First-principles data

* orthorhombic Ga₃AlN₃Sb [#25]: rSCAN calculated bandgap energy 0.00 eV
* trigonal MgCd₅Se₃Te₃ [#156]: TPSS calculated bandgap energy 0.58 eV
* tetragonal Sr₂AlTaO₆ [#123], P = 4 GPa: HSE06@PBE calculated bandgap energy 2.92 eV
* cubic YC₆ [#221]: DFT-PBEsol calculated bandgap energy 0.00 eV
* rhombohedral HfWCSi [#160], (0001) in-plane biaxial strain of -3%, no out-of-plane cell relaxation: DFT (LDA) calculated bandgap energy 0.00 eV
* tetragonal ZnGa₂SiO₆ [#87], in the unit cell of ZnIn₂SiO₆: r²SCAN+D3(BJ) calculated bandgap energy 0.18 eV
* LiBiO3 [R-3c]: RPBE+D3 calculated bandgap energy 0.66 eV [experiment: LiBiO3 (Pccn): optical gap 1.63 eV (diffuse reflectance)]
* cubic BaSnO3 [Pm-3m]: DFT-PBEsol calculated bandgap energy 0.69 eV [experiment: band gap 2.99 eV (cubic perovskite, single crystal, 298 K, indirect, melt-grown, undoped, optical absorption)]
* α-quartz SiO₂: HSE06@PBE calculated bandgap energy 7.67 eV [experiment: band gap 8.9 eV (α-quartz)]
* trigonal CdZnS₂ [#156]: HSE06@PBE calculated bandgap energy 2.44 eV
* CoPtNi [Imm2], +1.5% uniaxial strain along [100], other dimensions held: DFT (LDA) calculated bandgap energy 0.00 eV
* cubic SrF2 [Fm-3m]: DFT-PBE calculated bandgap energy 6.74 eV
* PdAu2Sn [Fm-3m]: RPBE calculated bandgap energy 0.00 eV
* monoclinic FeNiO₂ [#12], +1% uniaxial deformation along [010], cell otherwise fixed: DFT-PBEsol calculated bandgap energy 0.00 eV
* LaLuO3 [R-3c]: HSE06@PBE calculated bandgap energy 6.29 eV [experiment: LaLuO3 (perovskite, Pnma): optical gap 5.6 eV]
* TiMoCo4 [F-43m]: AM05 calculated bandgap energy 0.00 eV